Calculated properties

r2SCAN gives PbCd3Se3S [Cm, no. 8] a conduction-band effective mass of 0.69 m₀.
r2SCAN+D3(BJ) gives TiMo2S5Se [P3m1, no. 156] an average DOS within approximately ±0.2 eV of the Fermi level of 0.202 states/eV per atom.